Calculated properties

Crystal & Symmetry & Case & Functional & Remark & Result \\
\hline
amorphous InGaZnO4 with 6.9 OH per nm² & - & band of the antisymmetric C-H stretch of CH2 bonded to C and N (2 modes per cell) at the reacting site before the step O-H* + O-SiH2(NEt2)* → (O)2SiH2* + HNEt2 (earlier: SiH2(NEt2)2 binds at O-H and loses NEt2 as HNEt2), 1.2 nm² cell & r²SCAN+rVV10 & not checked against measurements; one small patch, and a learned potential made the glass & IR intensity per cell with the field normal to the surface 1.7 km/mol \\
thermal ALD of PtSi on Si-terminated PtSi(011) (axes b < a < c) from Pt(CH3)2(cod), then SiH4, then H2 & - & doses: 10 Pa for 2 s then 100 Pa for 10 s then 100 Pa for 10 s, with 5 s purges, cod: 1,5-cyclooctadiene & a mean-field microkinetic model on rev-vdW-DF2 (worse than guessing on published processes) & this model missed its lab check; growth from the precursor alone may be false; the model has no sink for the precursor's carbon, so any that stays limits growth; saturation is unsure, as dense layers rebuild the surface; no growth of PtSi; that may be false, as this functional puts deposition too far uphill & net growth per cycle (GPC) of Pt at 400 °C 0.00 atoms/nm²; net growth per cycle (GPC) of Si at 400 °C 0.00 atoms/nm² \\
bare MgO(100) & - & surface Mg atom (bonded to 5 O, and to C of the adsorbate; 0.2 Å above the adsorbate-free surface's top heavy atom) beside intact adsorbed hexafluorobutadiene, coverage 0.71 per nm² & r²SCAN ΔSCF on r²SCAN+rVV10 geometries & its lab check passed, but had no case like this; at best metastable, as a reacted form is lower & ΔBE(Mg 2p3/2) vs. the substrate peak 0.74 eV; initial-state Mg 2p3/2 chemical shift referenced to the substrate signal 0.63 eV; relaxation contribution to the Mg 2p3/2 chemical shift with respect to the substrate peak 0.11 eV \\
parallel bilayer of CdI2-type ZnBr2 on PtSe2 with its upper layer shifted 5/6 of the cell's long diagonal from AbC CaB stacking & - & sites lettered from the bottom, anions upper-case, strained to a shared lattice, AbC AbC at 1/3 & r²SCAN+rVV10 & not checked against measurements & relative stacking energy (AbC AbC taken as zero) 37.64 meV per unit cell; interlayer separation measured between the facing planes of atoms 3.593 angstrom; change in electrostatic potential from the bottom vacuum to the top vacuum 112.7 mV \\
[Ag(C$_{10}$H$_{12}$N$_2$O$_8$)(H$_2$O)]³⁻(aq) & - & roughly trigonal bipyramidal, singlet, ligand bound by 2 amine N and 2 carboxyl O; ligand, in any protonation state: ethylenediaminetetraacetate & B3LYP-D4/C-PCM with no outer waters & - & shortest bond length from Ag to the ligand's amine N 2.407 angstrom; longest silver–amine N bond length 2.599 angstrom; d$_{min}$(Ag–O_carboxyl) 2.471 angstrom; largest distance from Ag to a coordinated carboxyl O atom 2.562 angstrom; Ag–OH2 bond length 2.425 angstrom \\
thermal ALD cycle Ni(CH$_2$CHCH$_2$)$_2$/purge/1,3-cyclohexadiene/purge for Ni growth on Ni(111) & - & doses: 10 Pa for 2 s then 100 Pa for 10 s, with 5 s purges, chd: 1,3-cyclohexadiene & a mean-field microkinetic model on r²SCAN+rVV10//rev-vdW-DF2 (worse than guessing on published processes) & this model missed its lab check; the model has no sink for the precursor's carbon, so any that stays limits growth; no growth of Ni, with solid C favoured; that may be false, as this functional puts deposition too far uphill; a gap in growth may be false, as a full layer can jam in the model & net growth per cycle (GPC) of Ni at 100 °C 0.11 atoms/nm² \\
Ge(110) with a single fluorine atom chemisorbed on each first-layer germanium atom & - & etch step (*Ge)(*GeF)2GeF + H2O(g) → (*Ge)(*GeF)GeF(OH) + *GeHF (H2O breaking the Ge-Ge chain bond), 1.36 nm² slab model & r²SCAN+rVV10 & not checked against measurements & energy of adsorption before reaction (negative = favourable) -0.63 eV; relative energy of the product (separated reactants = 0) 0.30 eV \\
WF$_6$ on GaAs(100)-(2×2) whose outermost layer consists of As-S pairs & - & not dissociated, surface concentration 0.78E14 cm-2 & r²SCAN+rVV10 & not checked against measurements; the gap nearly closes, so it's sensitive to the cell and method & E$_{ads}$ (negative for stable adsorption) -0.44 eV \\
hexagonal tungsten(IV) sulfide & P6$_3$/mmc & 2H structure, tensile strain applied along [2$\bar{1}$$\bar{1}$0], other strain components free to relax & r²SCAN+rVV10 & - & gap between the layers (at 0% tensile strain) 3.117 Å; gap between the layers (at 1% tensile strain) 3.117 Å; gap between the layers (at 2.5% tensile strain) 3.116 Å; gap between the layers (at 5% tensile strain) 3.109 Å; gap between the layers (at 7.5% tensile strain) 3.100 Å; gap between the layers (at 10% tensile strain) 3.089 Å \\
cubic platinum dialuminide & Fm$\bar{3}$m & free-standing [100] NW (diameter 0.82 nm), 18-atom Al$_{12}$Pt$_6$ repeat unit & DFT (r2SCAN) & this method missed its lab check on elements' work functions & work function 4.30 eV \\
amorphous InGaZnO_x (In/Ga/Zn molar ratio 1/1/2) & - & O atom (of a hydroxyl; neighbours Ga at 1.90 Å (which has 4 O), In at 2.22 Å (6 O), In at 2.47 Å (6 O); H at 1.038 Å; 1.04 Å from the defect) at interstitial H (charge -1; as a hydroxyl; nearest metals Ga at 2.3 Å, Ga at 2.4 Å, In at 2.8 Å, In at 2.8 Å and Zn at 2.9 Å) & HSE06 on r²SCAN geometries & such values missed their lab check; a learned potential made the glass; it may ionize in a larger cell; metals trap two of the electrons, and in HSE06 such forms are almost never as stable as charge +1; includes a lasting rearrangement of the glass & oxygen-17 quadrupolar coupling C_Q 4.20 MHz; EFG asymmetry parameter η 0.19 \\
reaction Al(CH$_3$)$_3$I* + Cu* → Al(CH$_3$)$_2$I* + Cu(CH$_3$)* on Al/Cu-terminated η2-CuAl(001) (axes b < c < a) & - & - & harmonic transition-state theory on optB88-vdW//rev-vdW-DF2 & the same calculation in rev-vdW-DF2 missed its lab check on barriers; the barrier may be too low, as DFT didn't follow the whole path & 200 °C forward rate constant per site at unit coverages, log10(k/s⁻¹) 8.3; 300 °C forward rate constant per site at unit coverages, log10(k/s⁻¹) 9.2; 400 °C forward rate constant per site at unit coverages, log10(k/s⁻¹) 9.8; log10 k$_b$ (s⁻¹ per site, unit coverages) at 300 °C 2.9 \\
a-HfO$_2$-coated a-InGa$_3$Zn$_2$O$_8$ & - & O atom (bonded to 1 Zn at 1.93 Å and 2 Hf at 2.02 to 2.15 Å; 3.5 Å from the defect's centre; 1.9 Å into the amorphous HfO2 from the interface) at an O vacancy (charge 0; 1.1 Å into the amorphous HfO2 from the interface) in a stack & r²SCAN ΔSCF on HSE06 geometries & atoms' shifts narrowly missed their lab check; one small model of the interface & ΔBE (O 1s, same atom, with defect minus without) -0.10 eV \\
Pb-substituted 3C-SiC (F-43m, 1.56% of the C sublattice, dopant concentration 7.6×10²⁰ cm⁻³) & - & periodic dopants in charge state q = 0, undoped lattice parameters from r2SCAN, w/o SOC & TASK on r²SCAN geometries & not checked against measurements & computed band centre of the Pb p gap band above the VBM 1.12 eV; computed lower edge of the Pb p gap level relative to the VBM 0.72 eV; computed upper bound of the Pb p-derived gap state, referenced to the valence band edge 1.43 eV; occupation of the in-gap Pb p state 100 %; Pb share of the in-gap Pb p level 32 % \\
amorphous InGaZnO_x (In/Ga/Zn molar ratio 1/3/6) & - & O atom (bonded to 4 Zn; 3.40 Å from the defect) at interstitial H (charge +1; as a hydroxyl; nearest metals Zn at 2.5 Å, Zn at 2.5 Å, Zn at 2.6 Å, Ga at 3.1 Å and In at 3.6 Å) & LAK on r²SCAN geometries & such values missed their lab check; a learned potential made the glass; includes a lasting rearrangement of the glass & oxygen-17 quadrupolar coupling C_Q 1.80 MHz \\
Ti interstitial in carbon-doped oxide (SiCOH) with CH3:Si = 2:3 & - & +1 charge state, average over supercells & r²SCAN+rVV10 on r²SCAN geometries & not checked against measurements; the glass is a bond-switching model; an electronic state is unsure; a lower path may be missing & ΔE‡ for 10 Å migration from the lowest-energy site 2.47 eV \\
ZrCp(NMe2)3 adsorbed on fluorinated anatase TiO2(101), with 5.2 terminal F and 5.2 bridging F per nm² & - & not dissociated, surface concentration 0.86E14 cm-2 & r²SCAN+rVV10 & the gap nearly closes, so it's sensitive to the cell and method & min. d(Zr–F), adsorbate Zr to surface F 2.26 angstrom; largest change in Zr–N bond distance upon adsorption 0.115 angstrom; largest change in Zr–C bond distance upon adsorption -0.086 angstrom; largest change in d(C–C) from the free to the adsorbed molecule 0.012 angstrom \\
clean m-ZrO$_2$($\bar{1}$11) & - & N atom (bonded to 2 C and Sn; one of 2 alike) of intact adsorbed Sn(NMe2)4, adsorbed at an areal density of 0.75/nm² & r²SCAN ΔSCF on r²SCAN+rVV10 geometries & not checked against measurements & N 1s binding energy shift with respect to N bound to 2 C and one Sn in gas-phase TDMASn -1.06 eV; N 1s BE shift (initial-state only, vs. N bound to 2 C and Sn in TDMASn gas) -0.16 eV; screening part of the nitrogen 1s chemical shift, ref. N bound to 2 C and Sn in gaseous TDMASn -0.90 eV \\
amorphous In-Ga-Zn oxide (In:Ga:Zn = 3:2:1) & - & O atom (bonded to 3 In and 1 Ga; 3.57 Å from the defect) at interstitial H (charge +1; as a hydroxyl; nearest metals In at 2.6 Å, In at 2.6 Å, Ga at 2.6 Å, Ga at 2.7 Å and In at 3.0 Å) & DFT (r2SCAN) & such values missed their lab check; a learned potential made the glass & oxygen-17 quadrupolar coupling C_Q -2.64 MHz; EFG asymmetry parameter η 0.64 \\
MoO$_2$(OH)-NHMoO$_2$OH + H$_2$O$_2$ reaction (aq, Mo–N cleavage, O–O retained, cluster model of oxidized Mo nitride surface) & - & pathway with the entering group first bound to the metal, at 1 M etchant with 3 more explicit waters & LC-ωPBE-D3(BJ)/SMD//B3LYP-D4 & this method missed its lab check; includes the metal's uptake of water; the metal may hold too few waters; forms with a further bridge, which can be much lower, were left out & ΔG of the product complex vs. separated reactants (25 °C) -96.7 kJ mol⁻¹ \\
aluminium nitride & - & magnesium–carbon defect pair (Mg$_\text{Al}$–C$_\text{N}$), charge -1, spin 1/2, about C3v symmetry, nucleus: N with 4 Al at 1.88 to 1.92 Å, 2.94 Å from the atom with the most spin, mean of 3 alike & r²SCAN on HSE06 geometries & in a test radical the isotropic part was over 25% off the all-electron value & isotropic hyperfine parameter A$_{iso}$ of ¹⁴N 7.78 MHz; ¹⁴N anisotropic hyperfine constant b (A∥ = a + 2b) 2.31 MHz \\
substitutional As on the Ga site near the interface of In$_{0.5}$Ga$_{0.5}$As grown pseudomorphically on InP(001) & - & distance from interface 1 into In$_{0.5}$Ga$_{0.5}$As = 8.1 Å, 4 bonds to As & hybrid DFT (HSE06) & one site in one model; this method missed its lab check & +1/0 CTL relative to the InP VBM 0.92 eV; E$_{CBM}$(InP) − ε(+1/0) 0.40 eV \\
surface reaction SiCl$_2$(CH$_3$)$_2$_ads → SiCl$_2$CH$_3$_ads + CH$_3$_ads over Cu(111) & - & - & rev-vdW-DF2 & not checked against measurements & ΔE$_{rxn}$ (species adsorbed separately) 0.50 eV \\
amorphous In-Ga-Zn oxide (In:Ga:Zn = 2:1:3) & - & O atom (bonded to 1 In and 3 Zn; 3.22 Å from the defect) at an O vacancy (charge 0; the missing O was bonded to 2 In, 1 Ga and 1 Zn; nearest metals In at 1.7 Å, Zn at 1.9 Å, Ga at 2.1 Å, In at 2.7 Å and Zn at 3.7 Å) & LAK on r²SCAN geometries & such values missed their lab check; a learned potential made the glass & oxygen-17 quadrupolar coupling C_Q 2.13 MHz \\
amorphous InGaZnO_x (In/Ga/Zn molar ratio 2/1/2) & - & In atom (neighbours O at 2.11, 2.14, 2.25, 2.30 and 2.47 Å; H at 1.84 Å; nearest metal In at 3.15 Å; 1.84 Å from the defect) at an O vacancy with one H 2.1 Å away (charge -1; as H on metal; the missing O was bonded to 3 In and 1 Zn; the metals nearest to the vacant site are Zn at 1.7 Å, In at 1.7 Å, In at 2.1 Å, In at 2.6 Å and Zn at 3.6 Å) & DFT (r2SCAN) & not checked against measurements; a learned potential made the glass; it may ionize in a larger cell; metals trap two of the electrons, and in HSE06 such forms are almost never as stable as charge +1; without the cell's charged background, about 0.2 eV higher per unit of positive charge; with the core hole its sign may differ & initial-state chemical shift of the In 1s binding energy from its mean in the defect-free film -0.04 eV; initial-state ΔBE(In 1s) vs. the same atom without the defect -0.32 eV \\
tetragonal zirconium(IV) silicate & I4$_1$/amd & vanadium incorporated on the silicon sublattice & DFT (r2SCAN) & - & net atomic charge of V from Bader analysis, defect charge state +1 2.28 e; net atomic charge of V from Bader analysis, defect charge state 0 2.10 e; net atomic charge of V from Bader analysis, defect charge state -1 1.86 e; net atomic charge of V from Bader analysis, defect charge state -2 1.63 e \\
beta-trisilicon tetranitride & P6$_3$/m & technetium incorporated on the silicon sublattice (Tc$_\text{Si}$), charge +1, spin 1, about Cs symmetry, nucleus: Si with 4 N at 1.72 to 1.75 Å, 3.09 Å from the atom with the most spin, mean of 2 alike & hybrid DFT (HSE06) & the isotropic part lacks core polarization & A$_{iso}$(²⁹Si) -8.39 MHz; ²⁹Si anisotropic hyperfine parameter b (with A∥ = a + 2b) -0.86 MHz \\
fluorinated ($\bar{1}$11) facet of m-ZrO$_2$ carrying 18.0 F per square nanometre & - & reaction Zr* + 4 F* + 4 CH3OH(g) → Zr vacancy + Zr(OCH3)4(g) + 4 HF(g) at a top Zr atom (originally bonded to 6 F; already out on the surface, 6.4 Å from its lattice site), restructured surface, 1.33 nm² supercell & rev-vdW-DF2//r²SCAN+rVV10 & r2SCAN+rVV10 missed its lab check on which materials etch; the surface has many rebuilt forms, and lower ones may exist; the surface is metastable, as it has a lower form & overall energy of reaction per atom etched 3.82 eV \\
H$_2$F$_3$⁻-induced splitting of Si(OH)F$_2$-OSiH$_3$ (SiO$_2$ model cluster) at its Si–O bond under aqueous conditions & - & associative pathway, 3 additional explicit waters, etchant concentration 1 mol/L & ωB97M-V/SMD//B3LYP-D4 & this method missed its lab check & ΔG of the first intermediate (adduct) vs. separated reactants at 25 °C -4.4 kJ mol⁻¹ \\
near-interface V_O for SiO$_2$ on the polar c-plane faces of 4H-SiC & - & 2.6 Å into a-SiO$_2$ from interface 1, SiO$_2$/4H-SiC(0001) (Si face) & DFT (r2SCAN) & one site in one model; a metastable level in HSE06; the carrier is trapped on other atoms nearby; the same calculation in HSE06 missed its lab check & (+2/+1) charge transition level above the VBM of 4H-SiC 0.61 eV \\
the gas-phase dissociation BCl2(hmds)⁻ → BCl(hmds)⁻ (rearranged) + Cl & - & hmds: bis(trimethylsilyl)amido & ωB97M-V//ωB97X-D3(BJ) & not checked against measurements; the ion is at best metastable; a dipole-bound anion wouldn't show in this basis & 0 K dissociation energy 2.74 eV \\
gallium mononitride & - & phosphorus–calcium defect pair (P$_\text{N}$–Ca$_\text{Ga}$), q = +1 & DFT (r2SCAN) & - & Bader charge of one N atom 5.7 Å from the defect center -1.60 e \\